wurtzite BeSe in P6₃mc, #186 / MS2 / median energy of the optical transitions 7.150 eV